| crystal | symmetry | system | functional | remark | result | experiment |
|---|---|---|---|---|---|---|
| InGa4Al3Sb8 | Cm | As substituting for Sb (site 2 of 8), 1 in 24 | hybrid DFT (HSE06) | - | theoretical width of the largest electronic gap close to EF 0.945 eV; theoretical energy separation between the highest filled and lowest empty states 0.945 eV | - |
| AlCu₂BSe₄ | #82 | point defect Ni_{B}, 1/4 substitution | hybrid DFT (HSE06) | doubtful: the run may have ended in a false, metastable or unconverged electronic or spin state | theoretical width of the largest electronic gap close to EF 1.425 eV; theoretical energy separation between the highest filled and lowest empty states 0.000 eV; total spin magnetic moment of the cell 1 μ_B; largest local spin magnetic moment μ_spin 1.004 μ_B | - |
| SnGeBi₂Te₅ | #160 | point defect In_{Sn}, 1/4 substitution | r2SCAN+rVV10 | - | theoretical width of the largest electronic gap close to EF 0.284 eV; theoretical energy separation between the highest filled and lowest empty states 0.000 eV | - |
| InTaO4 | Pnc2 | Ga substituting for In, 1 in 4 | DSH | - | theoretical width of the largest electronic gap close to EF 6.244 eV; theoretical energy separation between the highest filled and lowest empty states 6.244 eV | - |
| Hg₅MgSeTe₅ | #1 | point defect v_{Hg}× (site 3 of 5), 36-site supercell | hybrid DFT (HSE06) | - | theoretical width of the largest electronic gap close to EF 0.396 eV; theoretical energy separation between the highest filled and lowest empty states 0.000 eV | - |
| MnCa₂I₆ | - | freestanding sheet | hybrid DFT (HSE06) | - | theoretical width of the largest electronic gap close to EF 4.326 eV; theoretical energy separation between the highest filled and lowest empty states 4.326 eV; largest local spin magnetic moment μ_spin 4.726 μ_B | - |
| Ag₂PdF₆ | #162 | point defect v_{F}×, 27-site supercell | DFT (r2SCAN) | - | theoretical width of the largest electronic gap close to EF 0.682 eV; theoretical energy separation between the highest filled and lowest empty states 0.682 eV | - |
| Ga6PAs5 | P31m | Sn substituting for As (site 2 of 2), 1 in 15 | hybrid DFT (HSE06) | - | theoretical width of the largest electronic gap close to EF 1.160 eV; theoretical energy separation between the highest filled and lowest empty states 0.000 eV | - |
| InAl2NP2 | I-4m2 | C substituting for N, 1 in 5 | mTASK | - | theoretical width of the largest electronic gap close to EF 1.093 eV; theoretical energy separation between the highest filled and lowest empty states 1.093 eV | - |
| SnMgP₂O₈ | #12 | point defect As_{P}, 1/6 substitution | r2SCAN+D3(BJ) | - | theoretical width of the largest electronic gap close to EF 3.561 eV; theoretical energy separation between the highest filled and lowest empty states 3.561 eV | - |
| ordered GaTe₀.₃₇₅Se₀.₆₂₅ | - | point defect As_{Se} (site 1 of 5) in a sheet, x_As = 6.67% | DFT (r2SCAN) | - | theoretical width of the largest electronic gap close to EF 1.383 eV; theoretical energy separation between the highest filled and lowest empty states 0.382 eV | - |
| Sr2In4O7N | P1 | close pair | hybrid DFT (HSE06) | doubtful | theoretical width of the largest electronic gap close to EF 1.611 eV | - |
| Nb₃TeCl₇ | - | point defect v_{Cl}× (site 2 of 3) in a sheet, 33-site supercell | DFT (LDA) | doubtful: the moment doesn't fit the electron count, so bands are partly filled on this k-mesh | theoretical width of the largest electronic gap close to EF 0.615 eV; theoretical energy separation between the highest filled and lowest empty states 0.000 eV | - |
| TaCa₂Na₃O₆ | #70 | point defect Cl_{O} (site 1 of 2), 1/12 substitution | hybrid DFT (HSE06) | - | theoretical width of the largest electronic gap close to EF 4.106 eV; theoretical energy separation between the highest filled and lowest empty states 1.054 eV; total spin magnetic moment of the cell 1 μ_B | - |
| ordered Ga₀.₂₅Al₀.₇₅As | #160 | point defect Sn_{Al} (site 4 of 6), 1/18 substitution | DFT (PBEsol) | - | theoretical width of the largest electronic gap close to EF 0.892 eV; theoretical energy separation between the highest filled and lowest empty states 0.000 eV | undoped Ga0.25Al0.75As (alloy, F-43m): band gap = 2.0 eV (300 K, indirect, Schottky barrier photoresponse) |
| ScLuO₃ | #194 | - | mBEEF | - | theoretical width of the largest electronic gap close to EF 3.580 eV; theoretical energy separation between the highest filled and lowest empty states 3.580 eV | - |